| crystal | space group | functional | result |
|---|---|---|---|
| MoAlSb | I4mm | r²SCAN | intensity reflection coefficient at 450 nm 51 %; intensity reflection coefficient at 550 nm 53 %; intensity reflection coefficient at 633 nm 52 %; intensity reflection coefficient at 650 nm 51 % |
| Ti2TaAl | P4/mmm | r²SCAN | electronic density of states N(E_F) with SO coupling 0.81 per eV per atom; cohesive energy with SOC 5.33 eV/atom |